Calculated properties

Q: What does PET-OMat-S (machine-learned potential) give for BaCo2CO [Fmmm]?
A: The softest optical mode frequency at q = 0 (negative if unstable) is -32.28 cm⁻¹.

Task: estimate the DFT (PBEsol) result for WO3 (tungstic oxide) [P4/nmm] (ε = +3% along [110], all other strain components zero).
Answer: softest optical mode frequency at q = 0 (negative if unstable) -335.7 cm⁻¹

Task: estimate the PBEsol+D3(BJ) result for Zn2PCl [P3m1].
Answer: softest optical mode frequency at q = 0 (negative if unstable) 58.80 cm⁻¹

Q: What does DFT (PBEsol) give for ordered In0.5Al0.5Sb [P-4m2] (-2.25% biaxial strain parallel to (001), zero out-of-plane strain)?
A: The softest optical mode frequency at q = 0 (negative if unstable) is 39.13 cm⁻¹.

Q: What does PET-MAD-S 1.6 (machine-learned potential) give for Cu2ZnSnSe4 (CZTSe) [I-42m] (biaxially strained by +1% in the (100) plane)?
A: The softest optical mode frequency at q = 0 (negative if unstable) is 60.14 cm⁻¹.

Task: estimate the SevenNet-0 (machine-learned potential) result for Li6NBr3 [Fm-3m] (under 12 GPa pressure).
Answer: softest optical mode frequency at q = 0 (negative if unstable) -277.0 cm⁻¹

Task: estimate the SevenNet-l3i5 (machine-learned potential) result for ordered ZnS0.4Se0.4Te0.2 [Imm2].
Answer: softest optical mode frequency at q = 0 (negative if unstable) 42.58 cm⁻¹

Task: estimate the DFT (PBE) result for CuAl3 [P4/mmm].
Answer: softest optical mode frequency at q = 0 (negative if unstable) 115.4 cm⁻¹

Task: estimate the DFT (PBE) result for TaSi2 (tantalum disilicide) [I4/mmm] (lattice parameters set to WSi2 values) (remark: doubtful: differences from other cells or methods may come from unequal k-meshes, smearings or other settings).
Answer: softest optical mode frequency at q = 0 (negative if unstable) 294.4 cm⁻¹

Experiment gives Y2O3 (Ia-3) an electronic permittivity of 3.64 and a refractive index of 1.92 (average index).
Task: estimate the PBE+D3(BJ)-ATM result for hexagonal yttrium(III) oxide [P-3m1].
Answer: softest optical mode frequency at q = 0 (negative if unstable) 136.7 cm⁻¹, ⟨ε∞⟩ 4.433, directionally averaged long-wavelength refractive index 2.106 and refractive index difference ne − no -0.047

Task: estimate the SevenNet-0 (machine-learned potential) result for Fe3Co3O8 [R-3m].
Answer: softest optical mode frequency at q = 0 (negative if unstable) 121.8 cm⁻¹

Q: What does DFT (PBE) give for ordered Ti0.5Hf0.5C [P4/mmm]?
A: The softest optical mode frequency at q = 0 (negative if unstable) is 217.5 cm⁻¹.

Task: estimate the SevenNet-0 (machine-learned potential) result for ordered AlAs0.5Sb0.5 [P3m1] (lattice parameters set to Ga2AsSb values).
Answer: softest optical mode frequency at q = 0 (negative if unstable) 66.29 cm⁻¹

Q: What does DFT (PBE) give for ordered Mg0.25Zn0.75O [P3m1] (ε = -3% along [0001], all other strain components zero)?
A: The softest optical mode frequency at q = 0 (negative if unstable) is 72.49 cm⁻¹.

Q: What does MACE-MPA-0 (machine-learned potential) give for ordered Mg0.25Zn0.75S0.75Te0.25 [P3m1]?
A: The softest optical mode frequency at q = 0 (negative if unstable) is 38.15 cm⁻¹.

Task: estimate the PET-OMAD-S (machine-learned potential) result for SrAg2Si2 [I4/mmm] (biaxially strained by +1% in the (001) plane).
Answer: softest optical mode frequency at q = 0 (negative if unstable) 81.32 cm⁻¹

Q: What does MACE-MPA-0+D3(BJ) (machine-learned potential) give for ordered GaP0.5Sb0.5 [P-4m2]?
A: The softest optical mode frequency at q = 0 (negative if unstable) is 72.50 cm⁻¹.

Task: estimate the optB88-vdW result for ordered In0.5Al0.5 [R-3m].
Answer: softest optical mode frequency at q = 0 (negative if unstable) 38.09 cm⁻¹

Q: What does revPBE give for AuCu2 [P-3m1]?
A: The softest optical mode frequency at q = 0 (negative if unstable) is 60.65 cm⁻¹.

Q: What does GFN1-xTB (tight binding) give for Al3PAs2 [Imm2]?
A: The softest optical mode frequency at q = 0 (negative if unstable) is 67.94 cm⁻¹.

Task: estimate the DFT (PBEsol) result for Ti2SiGe [P2/m] (+3% biaxial strain in the (001) plane).
Answer: softest optical mode frequency at q = 0 (negative if unstable) 69.07 cm⁻¹

Q: What does r2SCAN+D3(BJ) give for As2Se3 (arsenic(III) selenide) [C2/m] (lattice parameters set to As2Te3 values)?
A: The softest optical mode frequency at q = 0 (negative if unstable) is -56.05 cm⁻¹.

Q: What does DFT (PBEsol) give for GeSi3 [P-4m2] (on the lattice of SnSi3)?
A: The softest optical mode frequency at q = 0 (negative if unstable) is 131.8 cm⁻¹.

Q: What does RPBE give for NaLiHg [P-6m2] (lattice parameters set to NaAuHg values)?
A: The softest optical mode frequency at q = 0 (negative if unstable) is -52.08 cm⁻¹.